Calculated properties

[r²SCAN] c-In2O3, Se substitutional on O (SeO), N↑ − N↓ equivalent to 0 μB at q = +4 and 1 μB at q = +3 (remark: it has rearranged away from the named sites; one charge is never the lowest (negative U); such values missed their lab check): Franck–Condon energy EFC in final charge state +4, from the ground-state geometry of initial charge state +3 = 1.66 eV, Huang–Rhys factor for lattice relaxation after the charge-state change +3 → +4, evaluated in charge state +4 = 48, effective mode energy in charge state +4, one-dimensional +4/+3 configuration coordinate = 32 meV, effective mode energy in charge state +3, one-dimensional +4/+3 configuration coordinate = 22 meV